Simulation summary

amorphous InGaZnO4 (cooled at 270 K/ps), Ga atom (bonded to 4 O at 1.80 to 1.89 Å) (the higher in coupling of 2 such), defect-free, quenched sample 2; r2SCAN (remark: such values missed their lab check; a learned potential made the glass); NQCC C_Q for Ga-71 19.0 MHz; quadrupolar asymmetry parameter ηQ 0.45